cubic BaSnO3 (Pm-3m), -0.5% uniaxial strain along [001] / revPBE / m$_e$*: 0.13 m₀ [experiment: BaSnO3 (cubic perovskite, Pm-3m): electron mass = 0.19 m_e (film, 1.6e+19 carriers per cm³, n-type doped)]